First-principles data

Crystal  Symmetry  Functional  C44 [GPa]  Poisson's ratio from the Hill-averaged bulk and shear moduli  Longitudinal sound speed in the polycrystalline material [km/s]  Speed of sound (shear waves, polycrystal) [km/s]  Debye temperature (elastic) [K]
rhombohedral Sr-Mg-Rh compound SrMg2Rh  R3m  SevenNet-l3i5 (machine-learned potential)  12.50  0.292  4.030  2.183  242.7